First-principles data

Within r2SCAN meta-GGA, an O atom (bonded to 1 In, 1 Ga and 1 Zn; 2.86 Å from the defect) at interstitial H (charge -1; as H on metal; nearest metals Zn at 1.8 Å, In at 1.9 Å, Ga at 2.6 Å, Zn at 2.7 Å and Ga at 3.4 Å) in low-density amorphous structure of InGaZnO4 at 5.53 grams per cubic centimetre (remark: such values missed their lab check; a learned potential made the glass; usually not the lowest form at this charge) is found to have an electric quadrupole coupling constant C_Q of the O-17 nucleus of 5.30 MHz and an EFG asymmetry parameter η of 0.81.